Computed values

trigonal ordered MoS$_{0.5}$Se$_{1.5}$ (No. 156), under biaxial strain of +2% in the (0001) plane, other dimensions fixed by PBE+D3(BJ) => electron band mass 0.69 m_0
rhombohedral HfTi$_3$NbN$_5$ (No. 160), under biaxial strain of +1% in the (0001) plane, other dimensions fixed by DFT (PBE) => average DOS within approximately ±0.2 eV of the Fermi level 0.429 states/eV per atom, strain energy 3.727 meV/atom, average in-plane stress (tensile positive) 5.935 GPa
monoclinic ordered ScGa$_{0.5}$Al$_{0.5}$O$_3$ (No. 8), ε_[100] = -1.5%, uniaxial by DFT (PBEsol) => longest Al bond length in the first coordination shell 2.000 Å, mean lateral strain ε$_{lat}$ 0.434 %
purple plague (AuAl$_2$), in the AuGa$_2$ lattice by DFT (PBE) => incompressibility 72 GPa
orthorhombic ZrO$_2$ (zirconium dioxide) (No. 29), ε$_{biax}$ = -2% in the (001) plane by r2SCAN meta-GGA (remark: doubtful) => harmonic mean of the directional hole effective masses 2.167 m_0
24R-silicon carbide, ε$_{biax}$ = +2.4% in the (0001) plane by MEAM (force field) => strain energy 19.71 meV/atom, average in-plane stress (tensile positive) 12.28 GPa
Ni2InAlO5 (P63/mmc) by PBE+U => magnetic moment 0.0 Bohr magnetons per atom
rhombohedral Li$_5$Sb (No. 155), ε$_{biax}$ = +1.6% in the (0001) plane by PET-MAD-S 1.6 (machine-learned potential) => average volume per atom 19 A^3/atom